{"formula": "Yb₅Ge₄", "sg": "Pnma, no. 62", "xc": "r²SCAN", "states at the Fermi level [per eV per atom]": 2.23}
{"formula": "UTl₂Te₃", "sg": "C2/m, no. 12", "xc": "r2SCAN+rVV10", "mean Bader basin volume (Tl) [Å³]": 32.1, "mean Bader basin volume (U) [Å³]": 23.5, "mean Bader basin volume (Te) [Å³]": 42.0}